DFT results

* Cl substituting for Al at the Σ5 (310)[001] symmetric tilt grain boundary in L12 Al3Sc, 0.95 solute atoms per nm²: r²SCAN (remark: not checked against measurements) segregation energy at the most favourable site relative to the corresponding bulk Al3Sc site, negative if bound -2.08 eV